Calculated properties

| formula | symmetry | system | observed | functional | result |
|---|---|---|---|---|---|
| Ti<sub>4</sub>C | I4<sub>1</sub>/amd, tetragonal | - | - | r2SCAN meta-GGA | mean density of states in a window of roughly ±0.2 eV centred on E<sub>F</sub> 1.040 states/eV per atom |
| wurtzite zinc(II) oxide | P6<sub>3</sub>mc, hexagonal | uniaxially strained by +2% along [11-20] | unstrained ZnO (P63mc): thermal conductivity 54 W/(m K) (single crystal, along c, 300 K); unstrained ZnO (wurtzite, P63mc): thermal conductivity 0.54 W/(cm K) (approximate value), thermal conductivity 60 W/(m K) (in the basal plane) | r2SCAN meta-GGA | wavenumber of the lowest-lying optical phonon at the Brillouin zone centre (negative if imaginary) 91.95 cm⁻¹; average κ<sub>L</sub> at room temperature 48.00 W/(m K); lattice thermal conductivity perpendicular to the c axis at room temperature 46.71 W/(m K); c-axis lattice thermal conductivity at room temperature 50.58 W/(m K); isotropic average of the lattice thermal conductivity tensor at room temperature in the absence of isotopic disorder 53.02 W/(m K) |
| InGeCrF<sub>6</sub> | P3, trigonal | +1.5% axial strain along [11-20] at fixed cross-section | - | rVV10 | average distance from each atom to its closest neighbor 2.012 angstrom |
| MgZn3S2Se2 | Cmm2 | - | - | r2SCAN meta-GGA | wavenumber of the lowest-lying optical phonon at the Brillouin zone centre (negative if imaginary) 77.85 cm⁻¹; ε<sub>∞</sub> (isotropic average) 5.379; directionally averaged long-wavelength refractive index 2.319 |